Computed values

When Al<sub>3</sub>GaNSb<sub>3</sub> (Cm, no. 8) is calculated with DFT (PBE), the calculated band gap is 0.00 eV.

We ran RPBE on Sr2ZrRuO6 (P4/mmm) (at 2 GPa) and found that its calculated band gap is 0.00 eV.

When cristobalite-type boron arsenate ((110) biaxial strain, ε = +1%) is calculated with HSE06@PBE, the calculated band gap is 6.48 eV.

When VHfSiGe (Pmm2, no. 25) (biaxially strained by +3.6% in the (001) plane, cell otherwise fixed) is calculated with r2SCAN meta-GGA, the calculated band gap is 0.00 eV.

We ran optB88-vdW on Pb<sub>3</sub>Ge<sub>7</sub> (Cm, no. 8) (using the Sn<sub>3</sub>Ge<sub>7</sub> cell parameters) and found that its calculated band gap is 0.00 eV.

When ordered MoS<sub>0.5</sub>Se<sub>1.5</sub> (P3m1, no. 156) is calculated with DFT-LDA, the calculated band gap is 0.73 eV.

When RbH<sub>8</sub>InN<sub>4</sub> (P4/n, no. 85) ((001) biaxial strain, ε = +1.5%) is calculated with PBE0@PBE, the calculated band gap is 4.55 eV.

When ordered YIn<sub>0.5</sub>Ga<sub>0.5</sub>O<sub>3</sub> (P-6m2, no. 187) (uniaxial ε_[11-20] = +2%, ε<sub>⊥</sub> = 0) is calculated with DFT-LDA, the calculated band gap is 2.20 eV.